DFT results

At the r2SCAN+rVV10 level, RbNaTe in P-62m shows a formation energy of -1.16 eV per atom.

At the DFT-r2SCAN level, Lu$_{4}$Pt$_{3}$ in P4/mmm shows a density of 13.77 g/cm³, an energy above competing phases of 91 meV/atom, a cohesive energy of 6.06 eV/atom and a states at Fermi level of 0.75 per eV per atom.

At the DFT-r2SCAN level, HgPtSeS in P2$_{1}$ shows an electronic permittivity of 11.17.

At the DFT-PBEsol level, Lu$_{2}$PI$_{2}$ in P$\bar{3}$m1 shows a resistivity at 300 K of a square wire 8 nm wide of 35.0 μΩ cm.